Task: estimate the PBE0@PBE result for Li2TeO3 (Cc) (-0.5% biaxial strain in the (100) plane).
Answer: calculated smallest direct gap 4.939 eV

Task: estimate the optB88-vdW result for RbNaSeO4 (P-3m1) (remark: doubtful).
Answer: hole mass (harmonic mean over directions) 4.572 m_e

Task: estimate the PBE result for Si6C5Ge (Cm) (+2.4% biaxial strain in the (001) plane, other dimensions held) (remark: doubtful).
Answer: energy relative to the unstrained cell 16.66 meV/atom

Q: What does PBEsol0 give for hexagonal InAlO3 (P63/mmc, no. 194) (+0.5% [0001] uniaxial strain)?
A: The calculated band gap is 4.6 eV.

Task: estimate the PBEsol result for an ultrathin sheet of WS2 (+1% equibiaxial in-plane strain).
Answer: mean distance to the nearest neighbour 2.412 Å, height between the outermost atoms 3.461 Å, shortest distance from W to its first shell of neighbours 2.388 Å and longest distance from W to its first shell of neighbours 2.766 Å

Q: What does PBE+D3 give for tetragonal LiAuO (I4/mmm, no. 139)?
A: The hole mass (harmonic mean over directions) is 1.875 m_e, the shear modulus (Hill average) is 24.20 GPa, the Young's modulus (Hill average) is 65.98 GPa, the elastic constant C11 is 130.5 GPa and the elastic constant C12 is 89.33 GPa.

Task: estimate the WC result for orthorhombic Mo2C (Pbcn, no. 60).
Answer: formation energy -0.2 eV/atom
As measured, it has a formation enthalpy of -52.3 kJ/mol, or -0.181 eV/atom (orthorhombic, 298 K).

Q: What does LDA give for cubic MgCdGa4O8 (F-43m, no. 216) (remark: without LO-TO splitting)?
A: The highest zone-center phonon frequency is 753 cm-1.